Within PBEsol+U+SOC, GdRhH6 (R-3m, no. 166) (remark: doubtful) is found to have an electron effective mass of 0.50 m₀. NaIrSe2 (R-3m, no. 166) was studied in DFT-PBEsol, where its electron effective mass equals 0.26 m₀. Within DFT (LDA), Rb2NaIrO6 (Fm-3m, no. 225) (remark: doubtful: the gap is so narrow that the bands may be inverted) is found to have an electron effective mass of 0.81 m₀. Within mTASK, Ag2HgBr2I2 (P1, no. 1) is found to have an electron effective mass of 0.54 m₀. Within DFT-PBEsol, AgLi4NBr2 (R-3m, no. 166) is found to have an electron effective mass of 0.24 m₀. Within DFT-r2SCAN, BeHg2ZnS4 (P3m1, no. 156) is found to have an electron effective mass of 0.13 m₀. Within DFT-r2SCAN, ZrTiPt2Si2 (P-4m2) is found to have an electron effective mass of 0.55 m₀. Within DFT-HSE06, Mg2Zn4S5Te (P3) is found to have an electron effective mass of 0.20 m₀. Within DFT-PBEsol, Al2Ga2P2AsSb (Pmm2) (remark: doubtful) is found to have an electron effective mass of 0.16 m₀. MgCdIn4O8 (F-43m, no. 216) was studied in PBEsol+D3(BJ), where its electron effective mass equals 0.21 m₀. Zn2Ga3AlO8 (R-3m, no. 166) was studied in PBEsol+D3(BJ), where its electron effective mass equals 0.26 m₀. GaB2NP2 (P3m1) was studied in TASK, where its electron effective mass equals 0.23 m₀. Within r2SCAN+D3(BJ), H2AsPZrO6 (P3m1, no. 156) (remark: doubtful: two programs disagree under rVV10) is found to have an electron effective mass of 0.96 m₀. Within PBEsol+D3, Sr3In4O9 (R32, no. 155) is found to have an electron effective mass of 0.28 m₀. GaAlBP3 (P3m1, no. 156) was studied in DFT-PBEsol, where its electron effective mass equals 0.39 m₀. SnSi7C8 (F-43m, no. 216) was studied in DFT (LDA), where its electron effective mass equals 0.37 m₀. KNaSn2Br6 (R3, no. 146) was studied in DFT-r2SCAN, where its electron effective mass equals 1.07 m₀. Li2PdH4 (I4/mmm, no. 139) was studied in DFT-PBEsol, where its electron effective mass equals 0.33 m₀. Ba2TiSnS6 (R-3, no. 148) was studied in DFT-PBEsol, where its electron effective mass equals 1.89 m₀. NaNbOCl4 (C2) was studied in HSE06+D3(BJ), where its electron effective mass equals 1.32 m₀. SrH4O2BrCl (Cm, no. 8) was studied in MS0, where its electron effective mass equals 0.46 m₀. MgZn5S3Se3 (P3m1, no. 156) was studied in DFT (LDA), where its electron effective mass equals 0.14 m₀. NaAgAu2Se2 (C2/m) was studied in HLE16, where its electron effective mass equals 0.56 m₀. Within rVV10, ZnTlAlSe2STe (P1, no. 1) is found to have an electron effective mass of 0.13 m₀. CaMg3O2S2 (C2) was studied in r2SCAN+rVV10, where its electron effective mass equals 0.31 m₀. BaPdH2 (R-3m) was studied in DFT-r2SCAN, where its electron effective mass equals 0.32 m₀. La4Te3SeS2 (Pm, no. 6) was studied in r2SCAN+D3(BJ), where its electron effective mass equals 0.61 m₀. Within DFT-PBEsol, Mg2Zn2S3Te (Amm2, no. 38) is found to have an electron effective mass of 0.19 m₀. Within DFT-r2SCAN, Sr2Li2AsPO8 (Amm2, no. 38) is found to have an electron effective mass of 0.56 m₀. SrYAuSTe2 (Cmcm, no. 63) was studied in DFT-r2SCAN (remark: doubtful), where its electron effective mass equals 0.34 m₀. Rb2Mg3GeP4 (C222, no. 21) was studied in DFT-PBEsol, where its electron effective mass equals 0.45 m₀. Within BLYP, Sr6Bi3I2Br (C2/m) is found to have an electron effective mass of 0.16 m₀.